Simulation summary

## porous organosilicate glass (SiCOH) with two methyl groups to three Si (modelled as Si27C18O45H54), reaction Si-O + H2 → Si-H + H-O of one molecule with one Si-O bond, at one 1.62 Å bond picked for a low transition state, with the attacked Si bonded to 3 O and 1 C, and the leaving O to 2 Si at an angle of 136° to the bond, in the product
r2SCAN+rVV10 results
remark: the glass is a bond-switching model
Bader charge on the attacked Si atom: 3.01 e
partial charge (Bader) on the leaving O: -1.46 e
q_Bader(attacking H of the molecule): -0.66 e
QTAIM charge of the transferred H atom: 0.64 e

## a-SiCN:H (39 at.% H, Si36N22C28H54), reaction Si-H + NH3 → Si-NH2 + H2 of one molecule with one Si-H bond, at one 1.49 Å bond picked as typical, with the attacked Si bonded to 2 H and 2 C, and the leaving H to 1 Si, in the product
r2SCAN+rVV10 results
remark: the glass is a bond-switching model
Bader charge on the attacked Si atom: 2.85 e
Bader charge of the nitrogen from the molecule: -1.63 e

## Si32C16O48H32 supercell representing OSG (SiCOH) with one CH2 bridge per three oxygen bridges, reaction Si-C + H2 → Si-H + H-C of one molecule with one Si-C bond, bare network before the molecule enters, at one typical 1.88 Å bond between the target Si center with 2 O and 2 C ligands and a leaving C connected to 2 H and 2 Si at 107, 108 and 118 degrees to that bond
r2SCAN+rVV10 results
remark: the glass is a bond-switching model
Bader charge on the attacked Si atom: 3.03 e
partial charge (Bader) on the leaving C: -1.46 e

## amorphous hydrogenated silicon nitride (SiN:H) with 20 atomic percent hydrogen (simulation cell Si44N62H26), reaction Si-N + H2O → Si-OH + H-N of one molecule with one Si-N bond, at one 1.79 Å bond picked for a low transition state and for a low product, with the attacked Si bonded to 1 H and 3 N, and the leaving N to 1 H and 2 Si at angles of 109° and 136° to the bond, in the product
r2SCAN+rVV10 results
remark: the glass is a bond-switching model
Bader charge on the attacked Si atom: 3.04 e
partial charge (Bader) on the leaving N: -1.60 e
Bader charge of the oxygen from the molecule: -1.48 e
QTAIM charge of the transferred H atom: 0.45 e

## carbon-doped oxide (SiCOH) with one CH3 for every three Si (amorphous Si30C10O55H30 model), reaction Si-O + H2O → Si-OH + H-O of one molecule with one Si-O bond, at one 1.64 Å bond picked for a low transition state, with the attacked Si bonded to 3 O and 1 C, and the leaving O to 2 Si at an angle of 124° to the bond, before the molecule comes
r2SCAN+rVV10 results
remark: the glass is a bond-switching model
Bader charge on the attacked Si atom: 3.15 e
partial charge (Bader) on the leaving O: -1.63 e

## amorphous Si2N2O, reaction Si-N + HBr → Si-Br + H-N of one molecule with one Si-N bond, at one 1.72 Å bond picked for a low transition state, with the attacked Si bonded to 1 O and 3 N, and the leaving N to 3 Si at angles of 87° and 122° to the bond, with the molecule beside it, before it reacts
r2SCAN+rVV10 results
remark: a learned potential made the glass
Bader charge on the attacked Si atom: 3.13 e
partial charge (Bader) on the leaving N: -2.30 e
Bader charge of the bromine from the molecule: -0.15 e
QTAIM charge of the transferred H atom: 0.13 e

## amorphous SiC:H dielectric whose H atomic fraction is 42% (represented by Si40C44H60), reaction Si-Si + H2 → Si-H + H-Si of one molecule with one Si-Si bond, at one 2.28 Å bond picked as typical, with the attacked Si bonded to 2 C and 2 Si, and the leaving Si to 3 C and 1 Si at angles of 103°, 112° and 117° to the bond, with the molecule beside it, before it reacts
r2SCAN+rVV10 results
remark: the glass is a bond-switching model
Bader charge on the attacked Si atom: 1.58 e
partial charge (Bader) on the leaving Si: 1.86 e
q_Bader(attacking H of the molecule): -0.02 e
QTAIM charge of the transferred H atom: 0.00 e

## a-SiOₓ (x = 1.75, Si40O70 model), reaction Si-O + HF → Si-F + H-O of one molecule with one Si-O bond, at one 1.63 Å bond picked as typical, with the attacked Si bonded to 3 O and 1 Si, and the leaving O to 2 Si at an angle of 147° to the bond, at the transition state
r2SCAN+rVV10 results
remark: the glass is a bond-switching model; the attacked bond doesn't fully break
Bader charge on the attacked Si atom: 2.38 e
partial charge (Bader) on the leaving O: -1.55 e
Bader charge of the fluorine from the molecule: -0.83 e
QTAIM charge of the transferred H atom: 0.68 e

## SiBCN glass (H atomic fraction 8%, model stoichiometry Si28B24N54C8H10), reaction Si-N + HF → Si-F + H-N of one molecule with one Si-N bond, precursor complex for attack at the Si of one SiN4 unit, on a typical 1.78 Å bond whose leaving N is shared by 3 Si at 111° and 122° to it
r2SCAN+rVV10 results
remark: the glass is a bond-switching model
Bader charge on the attacked Si atom: 3.07 e
partial charge (Bader) on the leaving N: -2.32 e
Bader charge of the fluorine from the molecule: -0.80 e
QTAIM charge of the transferred H atom: 0.67 e

## Si30B8O72 model of borosilicate glass with four B for every 15 Si, reaction Si-O + H2O → Si-OH + H-O of one molecule with one Si-O bond, single site picked for low TS energy, d(Si–O) = 1.62 Å, attacked Si coordination 4 O, leaving O coordination 2 Si, ∠Si–O–Si = 149°, results for the product
r2SCAN+rVV10 results
remark: the glass is a bond-switching model
Bader charge on the attacked Si atom: 3.26 e
partial charge (Bader) on the leaving O: -1.47 e
Bader charge of the oxygen from the molecule: -1.47 e
QTAIM charge of the transferred H atom: 0.65 e

## a-SiOₓ (x = 1.5, Si44O66 model), reaction Si-Si + H2O → Si-OH + H-Si of one molecule with one Si-Si bond, at one 2.33 Å bond picked as typical, with the attacked Si bonded to 3 O and 1 Si, and the leaving Si to 1 O and 3 Si at angles of 104°, 108° and 114° to the bond, with the molecule beside it, before it reacts
r2SCAN+rVV10 results
remark: the glass is a bond-switching model
Bader charge on the attacked Si atom: 2.28 e
partial charge (Bader) on the leaving Si: 1.14 e
Bader charge of the oxygen from the molecule: -1.25 e
QTAIM charge of the transferred H atom: 0.63 e

## amorphous phase of SiO2, reaction Si-O + HF → Si-F + H-O of one molecule with one Si-O bond, at the top of the reaction barrier for one typical 1.63 Å bond, first shell of attacked Si: 4 O, of departing O: 2 Si, starting angle at O 128°
r2SCAN+rVV10 results
remark: a learned potential made the glass
Bader charge on the attacked Si atom: 3.26 e
partial charge (Bader) on the leaving O: -1.56 e
Bader charge of the fluorine from the molecule: -0.81 e
QTAIM charge of the transferred H atom: 0.68 e

## amorphous SiOCN with 11% H (modelled as Si40O40N18C10H14), reaction Si-O + NH3 → Si-NH2 + H-O of one molecule with one Si-O bond, at one 1.68 Å bond picked for a low transition state, with the attacked Si bonded to 2 O, 1 N and 1 C, and the leaving O to 2 Si at an angle of 153° to the bond, in the product
r2SCAN+rVV10 results
remark: the glass is a bond-switching model
Bader charge on the attacked Si atom: 3.04 e
partial charge (Bader) on the leaving O: -1.45 e
Bader charge of the nitrogen from the molecule: -1.66 e
QTAIM charge of the transferred H atom: 0.64 e

## amorphous hydrogenated silicon with 10 at.% hydrogen content (simulated as H12Si108), reaction Si-H + H2O → Si-OH + H2 of one molecule with one Si-H bond, at one 1.5 Å bond picked for a low transition state, with the attacked Si bonded to H at 1.50, Si at 2.32, Si at 2.37 and Si at 2.38 Å, and the leaving H to 1 Si, with the molecule beside it, before it reacts
r2SCAN+rVV10 results
remark: a learned potential made the glass; other bonds change too
Bader charge on the attacked Si atom: 0.51 e
partial charge (Bader) on the leaving H: -0.63 e
Bader charge of the oxygen from the molecule: -1.36 e
QTAIM charge of the transferred H atom: 0.66 e

## fluorosilicate glass (SiOF) with 7% F (modelled as Si36F8O68), reaction Si-F + HF → Si-F + HF of one molecule with one Si-F bond, at one 1.59 Å bond picked for a low product, with the attacked Si bonded to 1 F and 3 O, and the leaving F to 1 Si, at the transition state
r2SCAN+rVV10 results
remark: the glass is a bond-switching model
Bader charge on the attacked Si atom: 3.26 e
partial charge (Bader) on the leaving F: -0.80 e
Bader charge of the fluorine from the molecule: -0.81 e
QTAIM charge of the transferred H atom: 0.73 e

## amorphous silicon nitride with excess silicon and 13 at.% incorporated H (SiN:H, simulated as Si52N56H16), reaction Si-Si + HF → Si-F + H-Si of one molecule with one Si-Si bond, at one 2.44 Å bond picked for a low product, with the attacked Si bonded to 3 N and 1 Si, and the leaving Si to 3 N and 1 Si at angles of 90°, 114° and 119° to the bond, with the molecule beside it, before it reacts
r2SCAN+rVV10 results
remark: the glass is a bond-switching model
Bader charge on the attacked Si atom: 2.31 e
partial charge (Bader) on the leaving Si: 2.28 e
Bader charge of the fluorine from the molecule: -0.81 e
QTAIM charge of the transferred H atom: 0.64 e